Calculated properties

We ran rev-vdW-DF2 on Ti(CH3)Cp adsorbed on Si/Ti-terminated C54-TiSi2(131) (axes a < b < c) and found that its closest Ti(ads)–Si(surf) contact is 2.56 Å, its shortest titanium-titanium bond from adsorbate to surface is 2.92 Å, its closest C(ads)–Ti(surf) contact is 2.22 Å, its closest H(ads)–Ti(surf) contact is 2.06 Å, its longest Ti-C bond length in the adsorbate is 2.39 Å and its d_max(C-C) within the adsorbate is 1.44 Å.

When interstitial C in NbSi2 in P6222 (most stable site, C next to 4 Si, C taken from CH4 with release of H2) is calculated with PBEsol on rescaled r²SCAN geometries (remark: not checked against measurements), the solution energy without ZPE correction is 4.07 eV and the impurity solution energy after r2SCAN zero-point correction is 3.50 eV.

We ran DFT (r2SCAN) on vacancy-mediated migration of Cd in RuSi (ruthenium monosilicide) in Pm-3m, cubic (on the Si sublattice, in a pair with one Si vacancy) (remark: this method missed its lab check; may not be converged with the cell's size) and found that its activation energy of diffusion at a fixed vacancy concentration is 2.47 eV.

When Mn at the Σ13 symmetric tilt grain boundary of bcc Mo with boundary plane (431) and tilt axis [-111] (Mo-site substitution at the site of greatest compression, GB area per solute 1.01 nm²) is calculated with DFT (r2SCAN) (remark: this method missed its lab check), the energy change on moving the solute from a substitutional site in bulk Mo to the segregation site is -0.34 eV.

We ran r²SCAN+rVV10 on single CO on free-standing 1L h-BN (one molecule) with a 13-atom vacancy of the three hexagons about one B, each of the 9 rim atoms bonded to one H (physisorbed) and found that its vertical distance from the center of mass (COM) to the sheet's midplane is 0.90 Å, its lateral COM distance from the defect centre is 0.26 Å, its angle between the line from the molecule's O to its C and the normal that points away from the sheet is 81 degrees, its molecular Bader charge is 0.00 e, its shortest contact distance d_min from C in the molecule to H in the sheet is 2.63 Å and its shortest contact distance d_min from O in the molecule to H in the sheet is 2.64 Å.

We ran hybrid DFT (HSE06) on a Ga vacancy near the interface of SiO2 on the polar faces of GaN (5.9 Å into the GaN from interface 1, the Ga face, (0001), of GaN against SiO2, at a site bonded to 4 N) (remark: one site in one model; the defect moves or rebonds away from this site; not converged with the cell's size; an unsure charge correction; this method missed its lab check) and found that its (+4/+3) charge transition level above the VBM of GaN is 0.17 eV, its distance below the GaN CBM of the Fermi level at which charge states +4 and +3 have equal formation energy is 3.04 eV, its +4/+3 trap level above the valence band edge of amorphous SiO2 is 1.18 eV, its thermodynamic transition level (+4/+3), energy below the conduction band minimum of amorphous SiO2 is 6.29 eV, its (+3/+2) charge transition level above the VBM of GaN is 0.84 eV and its distance below the GaN CBM of the Fermi level at which charge states +3 and +2 have equal formation energy is 2.37 eV.

We ran DFT (r2SCAN) on vacancy-mediated migration of Li in Au (gold) in Fm-3m, cubic (on the Au sublattice, in a pair with one Au vacancy) (remark: this method missed its lab check on differences between solutes) and found that its activation energy for diffusion including vacancy formation, thermal equilibrium vacancies is 0.98 eV and its activation energy of diffusion at a fixed vacancy concentration is 0.55 eV.

We ran optB86b-vdW on r²SCAN geometries on vanadium interstitial migration in Ta2AlC in P63/mmc, hexagonal (remark: not checked against measurements) and found that its Em in the (001) plane is 0.88 eV, its upper bound on the barrier to 3D long-range migration, Em is 5.49 eV and its highest saddle-point energy along the V diffusion path relative to bulk V is 3.34 eV.

When CH3OH(ads) → CH3O(ads) + H(ads) on MeCp-covered Ir(211) (1.6 MeCp/nm²) (in-plane cell area 1.82 nm²) is calculated with harmonic transition-state theory on r²SCAN+rVV10//rev-vdW-DF2 (remark: the same calculation in rev-vdW-DF2 missed its lab check on clean surfaces' barriers; any barrier to entering the layer is left out), the log10 of the unblocked reaction probability per gas-surface encounter at 300 °C (no blocking by the layer) is 0.0.

We ran r²SCAN with HSE06 band edges on an As_{i} center in zircon (ZrSiO4) (remark: a lower state may be missing) and found that its no-phonon line energy for hole trapping by the defect in charge state +1 is 3.29 eV, its relaxation energy for hole capture in charge state +1 is 1.54 eV and its emission FWHM at room temperature for hole capture in charge state +1 is 0.78 eV.

When the gas-phase dissociative electron attachment e⁻ + Ir(iPr-amd)(C2H4) → Ir(C2H4)⁻ + iPr-amd (iPr-amd: N,N'-diisopropylacetamidinato) is calculated with B2GP-PLYP-D3(BJ)//ωB97X-D3(BJ) (remark: not checked against measurements; a ground state's spin is unsure), the thermodynamic energy threshold E_thr at 0 K is 3.52 eV.

When the Al knock-on in AlAs (aluminium arsenide) in F-43m, cubic (9.95 eV PKA bonded to 4 As, 144-atom supercell, 0 K, recoil along [0.34 0.92 -1], 49° from the direction to a bonded neighbor, impact parameter 1.0 Å relative to the Al atom 3.9 Å ahead, single trajectory) is calculated with r²SCAN molecular dynamics, the E_kin of the PKA at 37.57 fs is 3.72 eV, the E_kin of the PKA at 55.51 fs is 1.62 eV, the E_kin of the PKA at 80.81 fs is 0.61 eV, the E_kin of the PKA at 124.64 fs is 0.57 eV, the E_kin of the PKA at 183.08 fs is 0.27 eV and the E_kin of the PKA at 270.73 fs is 0.09 eV.

When the C_{O}–C_{O} center in HfO2 (hafnium(IV) oxide) in Pca21, orthorhombic (charge -1, at a 4-fold site of O, C1 symmetry, local vibrational mode: the 2nd highest of 2, an asymmetric Hf-C-Hf stretch) is calculated with DFT (r2SCAN) (remark: its lab check passed, but had no case like this; may lie within the host's longitudinal optical band), the harm. freq. is 828 cm^-1, the harmonic vibrational frequency with carbon-13 substituted for both of the defect's carbon-12 atoms is 804 cm^-1 and the harmonic wavenumber ν̃ with a nearby oxygen-16 atom replaced by oxygen-18 is 825 cm^-1.

When a Rh_{Al} center in InAl3P4 in P-43m, cubic (chemically ordered alloy) is calculated with G₀W₀@r²SCAN + r²SCAN relaxation energies (remark: less sure for a partly filled d or f shell; the host's gap may be too narrow; a doubtful quasiparticle; not converged with the cell's size; not checked against measurements), the E(+1/0) - E_VBM is 0.92 eV.

When W on Si's site in 3C-SiC in F-43m (3C polytype, charge +1, spin 1/2, about D2d symmetry, nucleus: Si with 4 C at 1.88 to 1.89 Å, 6.18 Å from the atom with the most spin, mean of 8 alike) is calculated with r²SCAN on HSE06 geometries (remark: the isotropic part lacks core polarization), the Fermi-contact hyperfine coupling a for silicon-29 is -2.41 MHz and the ²⁹Si anisotropic hyperfine parameter b (with A∥ = a + 2b) is -0.18 MHz.

When an O atom (bonded to 1 In and 2 Ga; 3.78 Å from the defect) at interstitial H (charge -1; as H on metal; nearest metals In at 1.9 Å, Ga at 1.9 Å, Zn at 2.0 Å, Ga at 3.1 Å and Ga at 3.3 Å) in amorphous multicomponent oxide with In, Ga and Zn cations in a mole ratio of 1:3:2 is calculated with DFT (r2SCAN) (remark: such values missed their lab check; a learned potential made the glass; usually not the lowest form at this charge), the ¹⁷O C_Q is 5.25 MHz and the EFG asymmetry parameter η is 0.17.

When an O atom (bonded to 1 Ga and 2 Zn at 1.80 to 1.93 Å) in amorphous multicomponent oxide with In, Ga and Zn cations in a mole ratio of 1:2:1 (quenched structure 6, no defects) is calculated with HSE06 on r²SCAN geometries (remark: such values missed their lab check; a learned potential made the glass), the ¹⁷O C_Q is 5.32 MHz.

We ran HSE06 on r²SCAN geometries on cubic ZnS (F-43m) with In on 6.25% of the Zn sites (1.6×10²¹ cm⁻³) (periodic array of neutral dopants, at the undoped r2SCAN lattice, no spin-orbit coupling) (remark: not checked against measurements) and found that its mean energy of the minority-spin In s level in the conduction band (above the valence band edge) is 3.81 eV, its bottom of the minority-spin In s level in the conduction band (above the valence band edge) is 3.73 eV, its top of the minority-spin In s level in the conduction band (above the valence band edge) is 3.83 eV, its filling of the minority-spin In s level in the conduction band is 0.0 % and its share on In of the minority-spin In s level in the conduction band is 42 %.

When a surface Si atom (bonded to 4 Ni and Si, and to N of the adsorbate; 0.2 Å above the adsorbate-free surface's top heavy atom) beside intact adsorbed SiMe3(NHSiMe3) on clean NiSi(010) (Pnma setting, b the shortest axis) (areal coverage of 0.44 per square nanometer) is calculated with r²SCAN on r²SCAN+rVV10 geometries (remark: the thin slab distorts; the surface is metastable, as it has a lower form; at best metastable, as a reacted form is lower), the net Bader charge of the silicon atom in the ground state is 0.67 e and the q_Bader(Si) with the core hole (hole charge included) is -0.04 e.

When an In atom (bonded to 6 O; 3.30 Å from the defect) at an O vacancy with one H 3.7 Å away (charge +1; as H on metal; the missing O was bonded to 3 In and 1 Zn; the metals nearest to the vacant site are Zn at 1.6 Å, In at 2.1 Å, In at 2.6 Å, Zn at 3.0 Å and In at 3.0 Å) in amorphous multicomponent oxide with In, Ga and Zn cations in a mole ratio of 5:1:3 is calculated with LAK on r²SCAN geometries (remark: such values missed their lab check, which had only other elements; a learned potential made the glass), the ¹¹⁵In NQCC (C_Q) is -99 MHz.

We ran r²SCAN+rVV10 on the etch step *Zr + *OH + HI(g) → *Zr-I + H2O(g) (HI turning OH into H2O) on monoclinic ZrO2(-111), hydroxylated, with 2.3 terminal and 2.3 μ-OH and 2.3 H2O per nm² (simulation cell of 1.33 nm²) and found that its zero-point energy correction to the reaction energy from separated reactants to separated products is 0.05 eV.

We ran r²SCAN with half a core hole on an O atom (neighbours Ga at 1.93 Å (which has 4 O), In at 2.11 Å (5 O), In at 2.13 Å (5 O), In at 2.24 Å (6 O)) in amorphous multicomponent oxide with In, Ga and Zn cations in a mole ratio of 4:1:1 (melt-quench model no. 5, without defects, 1 eV smearing, energy calibration from the experimental ZnO peak position) (remark: not checked against measurements; a learned potential made the glass) and found that its oxygen K-edge photoabsorption cross section at peak 1 of 5 is 1.12 Mb, its cross section at the 2nd of 5 maxima in the O K-edge NEXAFS is 0.90 Mb, its O K-edge absorption cross section at the 3rd of 5 peaks is 0.92 Mb, its cross section at the 4th of 5 maxima in the O K-edge XANES is 0.52 Mb and its cross section at the 5th of 5 maxima in the O K-edge XANES is 0.54 Mb.

When Ce on Ga's site in GaAl7N8 in Cm (an ordered alloy) is calculated with DD-RSH-CAM (remark: less sure for a partly filled d or f shell; not checked against measurements), the E(+1/0) - E_VBM is 3.21 eV and the E_CBM - E(+1/0) is 2.78 eV.

We ran rev-vdW-DF2 on CH3CHI on CO-precovered Rh(111) (9.9 CO/nm²) (in-plane cell area 1.01 nm²) (remark: this method missed its lab check on clean surfaces; the layer rearranges into a higher form than its reference, and a lower one may exist; an adsorbed state may be short-lived) and found that its formation energy w.r.t. CH4(g) + HI(g) + H2(g) is 1.38 eV.